Computed values

At the LAK ΔSCF on r2SCAN geometries level, a Ga atom (neighbours O at 1.83, 1.85, 1.87 and 1.87 Å; nearest metal Zn at 2.87 Å; 2.39 Å from the defect) at interstitial H (charge +1; as a hydroxyl; nearest metals Ga at 2.4 Å, Zn at 2.7 Å, In at 2.7 Å, Ga at 2.8 Å and In at 3.0 Å) in In-Ga-Zn oxide (amorphous, 1:2:1 metal atomic ratio) (remark: not checked against measurements; a learned potential made the glass; without the cell's charged background, about 0.2 eV higher per unit of positive charge) shows a gallium 2p core-level binding energy minus its mean value in the film without defects of 0.86 eV. According to LAK ΔSCF on r2SCAN geometries, a Ga atom (with a share of the trapped electrons; neighbours O at 1.85, 1.93, 2.04 and 2.12 Å; nearest metal Ga at 2.48 Å; 2.69 Å from the defect) at interstitial H (charge -1; as a hydroxyl; nearest metals Ga at 2.4 Å, Ga at 2.7 Å, Ga at 3.6 Å, Ga at 3.7 Å and Ga at 3.7 Å) in amorphous Ga2O3 (remark: not checked against measurements; a learned potential made the glass; metals trap two of the electrons, and in HSE06 such forms are almost never as stable as charge +1; without the cell's charged background, about 0.2 eV higher per unit of positive charge) has a gallium 2p core-level binding energy minus its mean value in the film without defects of -0.61 eV. According to r2SCAN ΔSCF, a Ga atom (neighbours O at 1.83, 1.83 and 1.88 Å; H at 1.55 Å; nearest metal Zn at 2.90 Å; 1.55 Å from the defect) at an O vacancy holding one H (charge -1; as H on metal; the missing O was bonded to 1 In, 1 Ga and 2 Zn; nearest metals Ga at 2.0 Å, In at 2.1 Å, Zn at 2.3 Å, Zn at 2.4 Å and In at 3.6 Å) in amorphous InGaZnO4 (remark: not checked against measurements; a learned potential made the glass; it may ionize in a larger cell; metals trap two of the electrons, and in HSE06 such forms are almost never as stable as charge +1; without the cell's charged background, about 0.2 eV higher per unit of positive charge) has a gallium 2p core-level binding energy minus its mean value in the film without defects of -0.13 eV. According to HSE06 ΔSCF on r2SCAN geometries, W_Ga in wurtzite gallium nitride in P63mc (charge +3, atom: Ga with 4 N at 1.91 to 2.08 Å, 3.3 Å from the defect) (remark: such values missed their lab check, which had only other elements) has a Ga 2p core-level shift (CLS) referenced to the ideal bulk crystal of 1.43 eV. According to HSE06 ΔSCF on r2SCAN geometries, a Ga atom (with a share of the trapped electrons; neighbours O at 1.90, 1.98, 2.03 and 2.18 Å; nearest metal Ga at 2.53 Å; 1.55 Å from the defect) at an O vacancy holding one H (charge -1; as H on metal; the missing O was bonded to 3 Ga; nearest metals Ga at 1.4 Å, Ga at 1.6 Å, Ga at 2.2 Å, Ga at 3.4 Å and Zn at 3.4 Å) in amorphous oxide of Ga and Zn in the atomic ratio 2:1 (remark: not checked against measurements; a learned potential made the glass; metals trap two of the electrons, and in HSE06 such forms are almost never as stable as charge +1; without the cell's charged background, about 0.2 eV higher per unit of positive charge) has a gallium 2p core-level binding energy minus its mean value in the film without defects of -0.46 eV. At the r2SCAN ΔSCF level, a Ga atom (neighbours O at 1.80, 1.85 and 1.90 Å; H at 1.58 Å; nearest metal Ga at 3.08 Å; 1.58 Å from the defect) at an O vacancy holding one H (charge +1; as H on metal; the missing O was bonded to 3 Ga; nearest metals Ga at 1.8 Å, Ga at 2.0 Å, Ga at 2.0 Å, Zn at 3.2 Å and Ga at 3.4 Å) in amorphous oxide of Ga and Zn in the atomic ratio 5:1 (remark: not checked against measurements; a learned potential made the glass; includes a lasting rearrangement of the glass; without the cell's charged background, about 0.2 eV higher per unit of positive charge) shows a gallium 2p core-level binding energy minus its mean value in the film without defects of -0.12 eV. According to PBEsol ΔSCF on HSE06 geometries, a Ga atom (bonded to 4 N at 1.94 to 1.96 Å; 6.3 Å into the GaN from the interface) in a stack of (1-100) GaN capped with Si3N4 (remark: atoms' shifts narrowly missed their lab check; one small model of the interface) has a Ga 2p core-level shift with respect to the mean binding energy in the GaN interior of -0.01 eV, an initial-state contribution to the Ga 2p core-level shift relative to the mean line inside the GaN of -0.01 eV and a screening contribution to the Ga 2p binding energy shift relative to the average in the GaN interior of 0.00 eV. At the PBEsol ΔSCF on HSE06 geometries level, a Ga atom (bonded to 6 O at 1.91 to 2.18 Å; 2.2 Å into the β-Ga2O3 from the interface) in a stack of amorphous-Al2O3/β-Ga2O3(-201) stack (remark: atoms' shifts narrowly missed their lab check; one small model of the interface; the glass has partly ordered) shows a Ga 2p binding energy shift with respect to the average peak position within the β-Ga2O3 of -0.06 eV, an initial-state part of the Ga 2p shift (relative to the mean line inside the β-Ga2O3) of -0.07 eV and a final-state (screening) part of the Ga 2p shift (relative to the mean line inside the β-Ga2O3) of 0.01 eV.